Within GGA-PBEsol, Mn2Ge in P-62m is found to have an electron phonon coupling lambda (carriers by spin, minority) of 0.29 and a transport electron phonon coupling (carriers by spin, minority) of 0.29.

WPdSrO6 in #149 was studied in r²SCAN, where its strongest Raman line equals 586 cm-1, its strongest Raman line percent of area equals 48, its strongest Raman line efficiency equals 1600 ×10⁻⁹ per cm per sr, its total Raman efficiency equals 3300 ×10⁻⁹ per cm per sr and its mean electronic permittivity equals 5.17.

MoW3Se4S4 in #187 was studied in r²SCAN+rVV10, where its energy above hull equals 14 meV/atom, its cohesive energy equals 5.31 eV/atom, its density equals 7.81 g/cm³ and its formation energy with spin-orbit coupling equals -0.768 eV/atom.

CsCl-type ZnHo was studied in r²SCAN, where its highest phonon energy equals 18 meV.